First-principles data

- NbNiCd (space group F4̄3m, #216): DFT-PBEsol ΔHf 0.25 eV per atom
- calcium nitride fluoride (space group Fd3̄m, #227): PBEsol+D3(BJ) (remark: doubtful: it includes the strain energy of another functional's geometry) ΔHf -2.25 eV per atom
- SrIrNiZn (space group R3m, #160): DFT-PBEsol ΔHf -0.19 eV per atom
- Hf₂ZrNbN₄ (space group Pmmm, #47): MACE-MPA-0 (machine-learned potential) ΔHf -1.59 eV per atom
- HfTi2C3 (space group P3m1): MACE-MPA-0 (machine-learned potential) ΔHf -0.24 eV per atom
- Cd5S2SeTe2 (space group I-4m2): DFT-PBEsol ΔHf -0.50 eV per atom
- CdHe2HfF6 (space group Fm-3m): DFT-PBEsol ΔHf -2.57 eV per atom
- ordered CuS₀.₂₅Se₀.₂₅Te₀.₅ (space group P3m1, #156): revTPSS (remark: doubtful: it includes the strain energy of another functional's geometry) ΔHf 0.06 eV per atom